Calculated properties

| compound | functional | remark | result |
|---|---|---|---|
| C_i (intralayer) in free-standing monolayer 1T-PtSe2 | r2SCAN+rVV10 | the same atoms are lower as another defect; not checked against measurements | formation energy when neutral (from graphite) 3.91 eV |
| C_Se in free-standing monolayer 2H-WSe2 under 2% biaxial tensile strain | r2SCAN+rVV10 | a lower bound, as the guest's own compounds aren't counted; not checked against measurements | formation energy when neutral (W-rich, with C from graphite) 2.39 eV; formation energy when neutral (Se-rich, with C from graphite) 3.19 eV |
| an adatom of Ti on free-standing monolayer antimonene (buckled honeycomb) | r2SCAN+rVV10 | not checked against measurements | formation energy when neutral (from hcp Ti) 1.59 eV |
| Pt_Mo in free-standing monolayer 2H-MoS2 | r2SCAN+rVV10 | a lower bound, as the guest's own compounds aren't counted; not checked against measurements | formation energy when neutral (Mo-rich, with Pt from fcc Pt) 5.02 eV; formation energy when neutral (S-rich, with Pt from fcc Pt) 2.25 eV |
| V-for-Mo substitution in freestanding monolayer 2H-MoTe2 | r2SCAN+rVV10 | a lower bound, as the guest's own compounds aren't counted; not checked against measurements | formation energy when neutral (Mo-rich, with V from bcc V) 0.06 eV; formation energy when neutral (Te-rich, with V from bcc V) -0.60 eV |
| vanadium on Hf's site beside a vacancy of S in free-standing monolayer 1T-HfS2 | r2SCAN+rVV10 | not checked against measurements | formation energy when neutral (from bcc V, hcp Hf and α-S) 4.88 eV |
| B_N defect in a freestanding h-BN monolayer | r2SCAN+rVV10 | depends on the cell's size; not checked against measurements | formation energy when neutral (from α-B and N2 gas) 7.26 eV; formation energy when neutral (B-rich) 4.57 eV; formation energy when neutral (N-rich) 9.95 eV |
| S monovacancy in 4% biaxially tensile-strained freestanding single-layer 2H-WS2 | r2SCAN+rVV10 | not checked against measurements | formation energy when neutral (from α-S) 3.73 eV; formation energy when neutral (W-rich) 2.53 eV; formation energy when neutral (S-rich) 3.73 eV |
| Ru_Pd substitutional impurity in unsupported 2D penta-PdSe2 | DFT-HSE06 | a hybrid suits the metal reservoir poorly; a lower bound, as the guest's own compounds aren't counted; not checked against measurements | formation energy when neutral (Se-rich, with Ru from hcp Ru) 0.18 eV; formation energy when neutral (Pd-rich, with Ru from hcp Ru) 1.49 eV |
| a vacancy of As in free-standing monolayer arsenene (buckled honeycomb) | r2SCAN+rVV10 | depends on the cell's size; not checked against measurements | formation energy when neutral (from solid As) 2.01 eV; formation energy when neutral (with As from the monolayer itself) 2.10 eV |
| N substituting for an inner S atom in freestanding single-layer TiS3 | DFT-HSE06 | a lower bound, as the guest's own compounds aren't counted; not checked against measurements | formation energy when neutral (Ti-rich, with N from N2 gas) 1.14 eV; formation energy when neutral (S-rich, with N from N2 gas) 2.64 eV |
| Zr_i (intralayer) in free-standing monolayer 1T-ZrS2 | rev-vdW-DF2 | depends on the cell's size; a carrier spreads over the cell; the same atoms are lower as another defect; not checked against measurements | formation energy when neutral (from hcp Zr) 0.64 eV; formation energy when neutral (Zr-rich) 0.64 eV; formation energy when neutral (S-rich) 5.34 eV |
| Ti adatom on a freestanding 1T-phase PtS2 monolayer | rev-vdW-DF2 | the same atoms are lower as another defect; not checked against measurements | formation energy when neutral (from hcp Ti) -0.03 eV |
| Sc on Mo's site in free-standing monolayer 2H-MoSe2 | rev-vdW-DF2 | a lower bound, as the guest's own compounds aren't counted; not checked against measurements | formation energy when neutral (Mo-rich, with Sc from hcp Sc) 0.05 eV; formation energy when neutral (Se-rich, with Sc from hcp Sc) -1.80 eV |
| Sb adatom on a freestanding 1T-phase SnS2 monolayer | DFT-HSE06 | depends on the cell's size; not checked against measurements | formation energy when neutral (from solid Sb) 1.89 eV |
| complex of two neighboring same-plane S vacancies in a suspended monolayer of puckered SnS | r2SCAN+rVV10 | the same atoms are lower as another defect; not checked against measurements | formation energy when neutral (from α-S) 4.22 eV; formation energy when neutral (Sn-rich) 2.69 eV; formation energy when neutral (S-rich) 4.22 eV |
| substitutional Mg on the In site in freestanding InSe monolayer | rev-vdW-DF2 | a lower bound, as the guest's own compounds aren't counted; not checked against measurements | formation energy when neutral (In-rich, with Mg from hcp Mg) -0.15 eV; formation energy when neutral (Se-rich, with Mg from hcp Mg) -1.04 eV |